| Crystal | Space group | Case | Theory | Volume [Å³/atom] |
|---|---|---|---|---|
| In2AsN | P4/mmm | under an applied pressure of 6 GPa | DFT (r2SCAN) | 17.2 |